| formula | space group | system | theory | remark | result |
|---|---|---|---|---|---|
| K2MnS2 | Ibam | (010) surface, ending in K over S, from the bulk band edges | HSE | - | ionization potential 3.95 eV |
| beta-Si<sub>3</sub>N<sub>4</sub> | P6<sub>3</sub>/m | (C<sub>Si</sub>–Hf<sub>Si</sub>) defect complex | r²SCAN | - | transition level above valence band (+1/0) 0.19 eV; transition level above valence band (0/-1) 2.83 eV; transition level above valence band (-1/-2) 3.29 eV; transition level above valence band (-2/-3) 4.01 eV |
| Ca<sub>9</sub>CdO<sub>10</sub> | C2/m | point defect F<sub>O</sub>, lattice site 8j, frac. coords. 0.25 0.1 0.25, grown under conditions where the defect forms most readily | r²SCAN with HSE06 band edges | - | formation energy with Fermi level in mid gap 0.55 eV |
| CuAu-ordered CuInS<sub>2</sub> | P-4m2 | point defect In<sub>S</sub> | r²SCAN with HSE06 band edges | - | unpaired electrons (charge +1) 0.00; unpaired electrons (charge 0) 1 |
| BaB12H12 | P31c | (10-10) surface, ending in H (out of BH2) over half a plane of H, BH (out of BH2) and BH, from the bulk band edges | HSE | - | ionization potential 8.40 eV |
| wurtzite AlN | - | (Ge<sub>Al</sub>–Y<sub>Al</sub>) defect complex | r²SCAN | the host may rearrange around Ge_Al–Y_Al(-1) | metastable transition level above valence band (0/-1) 3.79 eV |
| C<sub>22</sub>H<sub>8</sub>F<sub>8</sub> | P-1 | point defect Vac<sub>C</sub>, 2i, frac. coords. 0.37 0.57 0.68, growth conditions minimizing the defect's E<sub>form</sub> | r²SCAN+rVV10 with HSE06 band edges | - | formation energy with Fermi level in mid gap 0.88 eV |
| Sr<sub>3</sub>SnAs<sub>4</sub> | Pnma | point defect Vac<sub>Sn</sub> | r²SCAN+rVV10 with HSE06 band edges | further charges may be stable | zero phonon line (electron capture at charge +2) 0.77 eV; relaxation energy (electron capture at charge +2) 0.52 eV |
| Ba3Sr4O7 | Immm | O vacancy, site 4j at 0.5 0 0.07, in the growth that favours it most | r²SCAN with HSE06 band edges | further charges may be stable | formation energy with Fermi level at valence band top (charge +2) -4.85 eV; formation energy with Fermi level at valence band top (charge +1) -2.54 eV; formation energy with Fermi level at valence band top (charge 0) 1.21 eV |
| cubic K<sub>3</sub>Sb | - | point defect Sr<sub>K</sub>, 8c site (0.25, 0.25, 0.25) | HSE | - | transition level above valence band (+1/0) 1.46 eV; transition level below conduction band (+1/0) 0.01 eV |
| EuCo<sub>2</sub>Al<sub>9</sub>(0001) surface | P6/mmm | EuCo<sub>2</sub>Al<sub>3</sub>-terminated, with 6 Al beneath | r²SCAN | - | work function 4.19 eV |
| Sc2Pd2In | P4/mbm | (110) surface, ending in 2 In over Sc | r²SCAN | - | work function 4.37 eV |